DFT results

When a 2D sheet of S2 Zr1 (parallel-stacked bilayer, S on top of Zr) is calculated with HSE06 hybrid DFT, the electron affinity is 5.31 eV.